Computed values

the reaction Al(C2H5)2I* → Al(C2H5)I* + C2H5* on Al/Cu-terminated θ-CuAl2(101) by rev-vdW-DF2 (remark: this method puts whole depositions too far uphill; a bond is so stretched that an adsorbate may be little more than its pieces) => reaction energy E_rxn, non-interacting separate adsorbates 0.08 eV
breaking of the Hf-O bond in a cluster model of HfO2, Hf(OH)3-OHf(OH)3, by HF with H3O⁺ participation in the aqueous phase, 3 further explicit waters, etchant at 1 mol/L, its parts already together, a path on which the metal first binds the new group by ωB97M-V/SMD//B3LYP-D4 (remark: this method missed its lab check; includes the metal's uptake of water; the metal may hold too few waters; forms with a further bridge, which can be much lower, were left out) => free energy of the second transition state (Hf–O bond breaking) relative to the isolated reactants at 25 °C -154.5 kJ/mol
amorphous oxide of Ga and Zn in the atomic ratio 1:1, O atom (neighbours Ga at 1.83 Å (which has 4 O), Ga at 1.83 Å (4 O), Zn at 1.95 Å (4 O)), defect-free, quenched sample 5, 1 eV broadening, energy scale calibrated to ZnO's measured peak by LAK with a full core hole on r2SCAN geometries (remark: such values missed their lab check; a learned potential made the glass) => E_onset (O K-edge, σ = 0.25 Mb) 532.90 eV, O K-edge XAS centroid (528–548 eV) 538.65 eV, O K-edge XAS peak position (1st of 2 peaks) 537.0 eV, O K-edge NEXAFS peak energy (2nd peak out of 2) 544.6 eV
amorphous InGaZnO_x (In/Ga/Zn molar ratio 1/3/2), O atom (bonded to 1 In and 3 Zn; 2.80 Å from the defect) at an O vacancy holding two H (charge 0; as two H on metals; the missing O was bonded to 1 Ga and 3 Zn; nearest metals Zn at 1.7 Å, Zn at 2.0 Å, Ga at 2.3 Å, Zn at 2.9 Å and Ga at 3.2 Å) by r2SCAN meta-GGA (remark: such values missed their lab check; a learned potential made the glass) => ¹⁷O QCC (C_Q) -3.08 MHz, EFG asymmetry parameter η 0.72
AlCl2(H2O)–PH2 + H3O⁺(aq) (Al–P acid hydrolysis, AlP cluster model), 3 further explicit waters, etchant at 1 mol/L, hydrolysis by ωB97M-V/C-PCM//B3LYP-D4 (remark: this method missed its lab check; includes the metal's uptake of water; the metal may hold too few waters) => ΔGRC relative to isolated reactants (T = 25 °C) 25.7 kJ/mol, Gibbs free energy of the first transition state (H transfer) relative to the separated reactants at 25 °C 40.2 kJ/mol, Gibbs free energy of the intermediate (bond intact, no new ligand other than water on the metal) relative to the separated reactants at 25 °C -87.1 kJ/mol, G_rel of the product complex (25 °C, reference: infinitely separated reactants) -113.9 kJ/mol
gas-phase dissociative ionization e⁻ + WCl4(OiPr)2 → WCl3(OiPr)2 + Cl⁺ + 2 e⁻ by ωB97M-V//ωB97X-D3(BJ) (remark: not checked against measurements) => 0 K thermochemical threshold energy 15.38 eV
luzonite Ga0.75Al0.25As in P-43m, Sb at the Ga position (Sb_{Ga}), an ordered alloy by DD-RSH-CAM => (2+/+) defect level above the top of the valence band 0.88 eV, (2+/+) defect level below the bottom of the conduction band 1.01 eV, (+/0) defect level above the top of the valence band 1.25 eV, (+/0) defect level below the bottom of the conduction band 0.64 eV
diamond (C), Ag at a substitutional site (Ag_{C}), charge +2, spin 1/2, about C3v symmetry, nucleus: Ag with 12 C at 1.89 to 2.56 Å, part of the defect, 1.89 Å from the atom with the most spin by HSE06 hybrid DFT => net unpaired spin inside the atomic Voronoi polyhedron 0.134 electrons, PAW-sphere s spin population of the atom -0.001 electrons, integrated p spin density inside the atomic PAW sphere 0.056 electrons, d-orbital spin population in the atom's PAW sphere 0.052 electrons, f-electron spin density integrated over the atomic PAW sphere 0.002 electrons
HfO2(001) (monoclinic, aminated, 3.8 bridging NH2 + 3.8 bridging OH per nm²), C atom (in C5HF6O2; bonded to O and 2 C; one of 2 alike) of reacted hexafluoroacetylacetone (enol) (split into C5HF6O2 (on Hf) and H (on O)), coverage 0.95 per nm² by HSE06 ΔSCF on r2SCAN+rVV10 geometries (remark: not checked against measurements; the surface is metastable, as it has a lower form; other products may be lower; less sure, as electrons probably drifted into a level that the hole pulls down) => core-level C 1s binding-energy shift (relative to C bonded to O and 2 C in gaseous Hhfac, a mean over 2 such atoms) -2.36 eV
wurtzite ZnO in P63mc, interstitial Fe, charge +3, 5 unpaired electrons by DFT (PBEsol) => nearest-neighbor Fe–Zn distance 2.57 Å, bond-stretching force constant k between Fe and its nearest Zn neighbor 4.3 eV/Å²
ZB GaAs, Si-O pair (Si_{As}–O_{As}), charge 0, Cs symmetry, local vibrational mode: the highest of 6 by HSE06 at r2SCAN's lattice => harmonic mode frequency ω (64-site supercell, Brillouin zone sampled at one point) 421 cm⁻¹
Ge4SeS3 in P-1, interstitial Pt, an ordered alloy by r2SCAN+rVV10 with HSE06 band edges (remark: a lower state may be missing; such peaks were too low in GaN) => emission maximum assuming radiative electron capture by a center of charge +2 0.46 eV
Ti_i near the SiO2/Si(001) interface in model 2, 1.0 Å into the Si from interface 1, bonded to 3 O + 1 Si at charge +2, bonded to 3 O + 1 Si at charge -1 by TASK (remark: one site in one model; a metastable level in HSE06) => trap energy ET − EV for the +1/0 transition, referenced to the Si valence band 0.45 eV
amorphous InGaZnO_x (In/Ga/Zn molar ratio 1/3/6), O atom (bonded to 1 In and 3 Zn at 1.98 to 2.14 Å), defect-free, quenched sample 5 by HSE06 on r2SCAN geometries (remark: such values missed their lab check; a learned potential made the glass) => ¹⁷O QCC (C_Q) -3.73 MHz
orthorhombic (Pca2_1) Hf0.5Zr0.5O2(001) ferroelectric capacitor with Ti-terminated TiN(111) electrodes at zero bias, 8 cation planes thick, ordered alloy, rock-salt TiN strained to fit the film, abrupt single-domain model, polarization counted from cubic fluorite, with 1/2 H added for each outermost cation at its top interface, polarized toward the top interface by LDA on r2SCAN+rVV10 geometries (remark: not checked against measurements; the reference film became distorted at an interface; includes any change in the interface's reconstruction) => uncorrected ΔEH vs. stoichiometric interface and H2 (0 K) -0.54 eV per H added
gas-phase ion-pair process e⁻ + Sb(NCO)3 → Sb(NCO)2⁺ + NCO⁻ + e⁻ by ωB97M-V//ωB97X-D3(BJ) (remark: not checked against measurements) => 0 K thermochemical threshold energy 7.87 eV